At the r2SCAN+rVV10 level, SrHg2Se2S (Cmc21) shows a density of 7.10 g/cm³, an energy above competing phases of 92 meV/atom and a cohesive energy of 2.89 eV/atom.